DFT results

When Fe$_{2}$PtNi (P2/m, no. 10) (-1.5% biaxial strain in the (001) plane) is calculated with PET-OMat-S (machine-learned potential), the strain energy E$_{s}$ is 6.625 meV per atom and the average in-plane stress (tensile positive) is -5.224 GPa.
We ran r2SCAN on LaYNb$_{2}$O$_{8}$ (P2, no. 3) (-0.75% biaxial strain in the (100) plane) and found that its a is 5.228 Å, its b lattice parameter is 5.534 Å, its c is 5.369 Å, its mass per unit volume is 5.821 g/cc, its mean nearest-neighbor separation is 1.981 Å and its shortest Nb–X distance (X in the first shell) is 1.852 Å.
We ran PBE on ordered Na$_{0.5}$Li$_{1.5}$CO$_{3}$ (C2/m, no. 12) (at 12 GPa) (remark: doubtful) and found that its directional harmonic mean hole mass ⟨1/m$_{h}$*⟩⁻¹ is 1.975 m₀.
We ran PBE on NiTa2O6 (P42/mnm) (spins ferromagnetic) and found that its net spin moment is 0.22 Bohr magnetons per atom.
When SrHfRu$_{6}$Si$_{4}$ (P6/mmm, no. 191) is calculated with PBE (remark: doubtful: it includes the strain energy of another functional's geometry), the ΔH$_{f}$ is -0.42 eV atom⁻¹.
We ran HSE06@PBE on ordered GeS$_{0.5}$Se$_{0.25}$Te$_{0.25}$ (Pm, no. 6) and found that its calculated bandgap is 1.11 eV.
When Cu$_{2}$ZnHfSe$_{4}$ (I$\bar{4}$2m, no. 121) is calculated with SCAN (remark: doubtful), the directional harmonic mean hole mass ⟨1/m$_{h}$*⟩⁻¹ is 1.544 m₀.
We ran GFN1-xTB (tight binding) on Mo2S3Se (P-3m1) (remark: doubtful: it relaxed to a cell whose proportions differ from the given one's by over 8%) and found that its cell volume per atom is 18.5 Å³ per atom.